Computed values

Within HSE06-D3(BJ) on r2SCAN+rVV10 geometries, one CO2 molecule on free-standing monolayer h-BN with a 13-atom hole (the three rings about one B) whose 9 rim atoms each carry one H (remark: r2SCAN+rVV10 missed its lab check on the few such cases measured; partly strain, at r2SCAN+rVV10's lattice constant) is found to have a permeation barrier from the physisorbed state of 0.109 eV.

one H2 molecule on free-standing graphene with a 16-atom hole (four rings, fused as in pyrene) whose 10 rim atoms are replaced by O was studied in HSE06-D3(BJ) on r2SCAN+rVV10 geometries (remark: r2SCAN+rVV10 missed its lab check on the few such cases measured; partly strain, at r2SCAN+rVV10's lattice constant), where its permeation barrier from the physisorbed state equals 0.012 eV.